First-principles data

amorphous In-Zn oxide (In:Zn = 1:1), O atom (bonded to 1 In and 3 Zn; 2.89 Å from the defect) at interstitial H (charge -1; as H on metal; nearest metals Zn at 1.7 Å, In at 1.8 Å, In at 3.1 Å, Zn at 3.1 Å and In at 3.3 Å) by LAK on r2SCAN geometries (remark: such values missed their lab check; a learned potential made the glass; usually not the lowest form at this charge; includes a lasting rearrangement of the glass) => C_Q(¹⁷O) 2.67 MHz
amorphous In-Ga-Zn oxide (In:Ga:Zn = 3:1:1), O atom (bonded to 3 In and 1 Zn; 3.89 Å from the defect) at interstitial H (charge -1; as a hydroxyl; nearest metals In at 2.7 Å, In at 2.8 Å, In at 2.9 Å, In at 3.0 Å and Zn at 3.1 Å) by LAK on r2SCAN geometries (remark: such values missed their lab check; a learned potential made the glass; metals trap two of the electrons, and in HSE06 such forms are almost never as stable as charge +1; includes a lasting rearrangement of the glass) => C_Q(¹⁷O) 2.40 MHz
amorphous InGaZnO4, O atom (bonded to 3 In and 1 Zn; 3.36 Å from the defect) at interstitial H (charge +1; as a hydroxyl; nearest metals Ga at 2.4 Å, Ga at 2.6 Å, In at 2.7 Å, In at 2.8 Å and In at 2.8 Å) by HSE06 on r2SCAN geometries (remark: such values missed their lab check; a learned potential made the glass) => C_Q(¹⁷O) 3.89 MHz
amorphous In-Ga oxide (In:Ga = 1:1), O atom (bonded to 3 In and 1 Ga; to 2 In and 1 Ga without the defect; 2.51 Å from the defect) at an O vacancy holding two H (charge 0; as two H on metals; the missing O was bonded to 1 In and 2 Ga; nearest metals Ga at 1.9 Å, Ga at 2.0 Å, In at 2.2 Å, In at 3.2 Å and Ga at 3.2 Å) by HSE06 on r2SCAN geometries (remark: such values missed their lab check; a learned potential made the glass) => C_Q(¹⁷O) 1.93 MHz
amorphous InGaZnO_x (In/Ga/Zn molar ratio 2/1/3), O atom (bonded to 1 In, 1 Ga and 2 Zn; 2.58 Å from the defect) at interstitial H (charge -1; as H on metal; nearest metals Zn at 1.6 Å, Zn at 1.9 Å, Zn at 2.8 Å, Zn at 3.0 Å and In at 3.1 Å) by r2SCAN meta-GGA (remark: such values missed their lab check; a learned potential made the glass; the structure isn't a minimum in HSE06; usually not the lowest form at this charge) => C_Q(¹⁷O) 2.47 MHz, quadrupolar asymmetry parameter η_Q 0.67
amorphous InZnO_x (In/Zn = 5/1), O atom (bonded to 3 In and 1 Zn; 3.38 Å from the defect) at an O vacancy holding two H (charge +2; as one H on metal and a hydroxyl; the missing O was bonded to 3 In; nearest metals In at 2.1 Å, In at 2.1 Å, In at 2.3 Å, In at 3.4 Å and In at 3.6 Å) by r2SCAN meta-GGA (remark: such values missed their lab check; a learned potential made the glass; includes a lasting rearrangement of the glass) => C_Q(¹⁷O) 2.69 MHz, quadrupolar asymmetry parameter η_Q 0.63
amorphous In-Ga-Zn oxide (In:Ga:Zn = 3:1:2), O atom (bonded to 3 In and 1 Zn at 2.05 to 2.40 Å), defect-free, quenched sample 2 by r2SCAN meta-GGA (remark: such values missed their lab check; a learned potential made the glass) => C_Q(¹⁷O) 4.20 MHz, quadrupolar asymmetry parameter η_Q 0.15
amorphous GaZnO_x (Ga/Zn = 5/1), O atom (bonded to 3 Ga; 2.11 Å from the defect) at interstitial H (charge +1; as a hydroxyl; nearest metals Ga at 2.4 Å, Zn at 2.4 Å, Ga at 2.6 Å, Ga at 3.1 Å and Ga at 3.2 Å) by HSE06 on r2SCAN geometries (remark: such values missed their lab check; a learned potential made the glass) => C_Q(¹⁷O) 5.43 MHz
amorphous InGaZnO_x (In/Ga/Zn molar ratio 1/3/2), O atom (bonded to 1 In and 2 Zn at 1.88 to 2.12 Å), defect-free, quenched sample 2 by LAK on r2SCAN geometries (remark: such values missed their lab check; a learned potential made the glass) => C_Q(¹⁷O) 5.74 MHz
amorphous InGaZnO_x (In/Ga/Zn molar ratio 4/2/3), O atom (bonded to 3 In and 1 Zn at 2.10 to 2.17 Å), defect-free, quenched sample 3 by r2SCAN meta-GGA (remark: such values missed their lab check; a learned potential made the glass) => C_Q(¹⁷O) 2.73 MHz, quadrupolar asymmetry parameter η_Q 0.27
amorphous In-Ga-Zn oxide (In:Ga:Zn = 3:2:1), O atom (bonded to 1 In, 1 Ga and 1 Zn; to 2 In, 1 Ga and 1 Zn without the defect; 3.60 Å from the defect) at interstitial H (charge -1; as a hydroxyl; nearest metals Zn at 2.6 Å, Ga at 2.6 Å, In at 2.8 Å, Ga at 2.9 Å and Zn at 3.3 Å) by r2SCAN meta-GGA (remark: such values missed their lab check; a learned potential made the glass; metals trap two of the electrons, and in HSE06 such forms are almost never as stable as charge +1; includes a lasting rearrangement of the glass) => C_Q(¹⁷O) 4.94 MHz, quadrupolar asymmetry parameter η_Q 0.36
amorphous In-Ga-Zn oxide (In:Ga:Zn = 2:2:1), O atom (bonded to 1 In, 1 Ga and 1 Zn; 3.42 Å from the defect) at interstitial H (charge -1; as a hydroxyl; nearest metals Ga at 2.6 Å, In at 2.6 Å, Ga at 2.6 Å, In at 2.7 Å and Ga at 3.1 Å) by LAK on r2SCAN geometries (remark: such values missed their lab check; a learned potential made the glass; it may ionize in a larger cell; metals trap two of the electrons, and in HSE06 such forms are almost never as stable as charge +1) => C_Q(¹⁷O) -3.45 MHz
amorphous InGaZnO_x (In/Ga/Zn molar ratio 2/1/2), O atom (bonded to 2 In and 2 Zn; 2.93 Å from the defect) at interstitial H (charge +1; as a hydroxyl; nearest metals In at 2.5 Å, In at 2.7 Å, In at 2.8 Å, Zn at 2.8 Å and In at 2.9 Å) by HSE06 on r2SCAN geometries (remark: such values missed their lab check; a learned potential made the glass; includes a lasting rearrangement of the glass; the sign means little, as η is near 1) => C_Q(¹⁷O) 3.45 MHz
amorphous Ga2O3, O atom (bonded to 3 Ga; 3.55 Å from the defect) at an O vacancy holding two H (charge +2; as one H on metal and a hydroxyl; the missing O was bonded to 3 Ga; nearest metals Ga at 1.8 Å, Ga at 1.9 Å, Ga at 2.4 Å, Ga at 3.1 Å and Ga at 3.5 Å) by LAK on r2SCAN geometries (remark: such values missed their lab check; a learned potential made the glass; the sign means little, as η is near 1) => C_Q(¹⁷O) 2.83 MHz
amorphous InGaO_x (In/Ga = 3/1), O atom (bonded to 3 In and 1 Ga at 1.87 to 2.32 Å), defect-free, quenched sample 4 by r2SCAN meta-GGA (remark: such values missed their lab check; a learned potential made the glass) => C_Q(¹⁷O) 2.14 MHz, quadrupolar asymmetry parameter η_Q 0.26
amorphous InZnO_x (In/Zn = 1/2), O atom (bonded to 2 In and 2 Zn at 2.00 to 2.26 Å), defect-free, quenched sample 2 by r2SCAN with semicore states (remark: such values missed their lab check; a learned potential made the glass) => C_Q(¹⁷O) 2.85 MHz
amorphous InGaZnO_x (In/Ga/Zn molar ratio 2/1/1), O atom (bonded to 1 In and 3 Zn at 1.92 to 2.13 Å), defect-free, quenched sample 7 by r2SCAN meta-GGA (remark: such values missed their lab check; a learned potential made the glass) => C_Q(¹⁷O) -2.64 MHz, quadrupolar asymmetry parameter η_Q 0.45
amorphous In2O3, O atom (bonded to 3 In at 2.06 to 2.23 Å), defect-free, quenched sample 3 by HSE06 on r2SCAN geometries (remark: such values missed their lab check; a learned potential made the glass; the sign means little, as η is near 1) => C_Q(¹⁷O) 2.04 MHz
amorphous Ga-Zn oxide (Ga:Zn = 2:1), O atom (bonded to 3 Ga at 1.86 to 1.92 Å) (the highest in coupling of 3 such), defect-free, quenched sample 1 by r2SCAN with semicore states (remark: such values missed their lab check; a learned potential made the glass) => C_Q(¹⁷O) 6.47 MHz
amorphous In-Ga-Zn oxide (In:Ga:Zn = 1:4:1), O atom (bonded to 3 Ga; 3.25 Å from the defect) at an O vacancy (charge +2; the missing O was bonded to 1 In and 2 Ga; nearest metals Ga at 2.4 Å, In at 2.5 Å, Ga at 2.9 Å, Ga at 2.9 Å and Ga at 3.3 Å) by r2SCAN meta-GGA (remark: such values missed their lab check; a learned potential made the glass) => C_Q(¹⁷O) 4.58 MHz, quadrupolar asymmetry parameter η_Q 0.41
amorphous In-Ga-Zn oxide (In:Ga:Zn = 2:3:1), O atom (bonded to 3 In and 1 Zn; 2.85 Å from the defect) at an O vacancy holding one H (charge -1; as H on metal; the missing O was bonded to 1 In and 2 Ga; nearest metals Ga at 2.0 Å, In at 2.1 Å, Ga at 2.2 Å, Ga at 2.6 Å and Ga at 3.4 Å) by r2SCAN meta-GGA (remark: such values missed their lab check; a learned potential made the glass; it may ionize in a larger cell; metals trap two of the electrons, and in HSE06 such forms are almost never as stable as charge +1) => C_Q(¹⁷O) -1.16 MHz, quadrupolar asymmetry parameter η_Q 0.78
amorphous InGaZnO_x (In/Ga/Zn molar ratio 1/1/4), O atom (bonded to 4 Zn; 3.49 Å from the defect) at interstitial H (charge +1; as a hydroxyl; nearest metals Zn at 2.5 Å, Zn at 2.5 Å, In at 2.6 Å, Zn at 2.7 Å and In at 2.7 Å) by HSE06 on r2SCAN geometries (remark: such values missed their lab check; a learned potential made the glass; includes a lasting rearrangement of the glass) => C_Q(¹⁷O) 2.62 MHz
amorphous InGaZnO_x (In/Ga/Zn molar ratio 1/3/6), O atom (bonded to 1 In, 1 Ga and 2 Zn; 2.61 Å from the defect) at an O vacancy holding one H (charge +1; as H on metal; the missing O was bonded to 1 In, 2 Ga and 1 Zn; nearest metals Ga at 1.8 Å, Zn at 1.9 Å, In at 2.6 Å, Ga at 2.9 Å and Ga at 3.3 Å) by r2SCAN meta-GGA (remark: such values missed their lab check; a learned potential made the glass; includes a lasting rearrangement of the glass) => C_Q(¹⁷O) 5.14 MHz, quadrupolar asymmetry parameter η_Q 0.46
amorphous InGaZnO_x (In/Ga/Zn molar ratio 10/1/1), O atom (bonded to 3 In and 1 Ga; 3.71 Å from the defect) at an O vacancy holding two H (charge 0; as two H on metals; the missing O was bonded to 3 In; nearest metals In at 1.7 Å, In at 2.3 Å, In at 2.3 Å, In at 3.1 Å and In at 3.6 Å) by LAK on r2SCAN geometries (remark: such values missed their lab check; a learned potential made the glass) => C_Q(¹⁷O) 1.99 MHz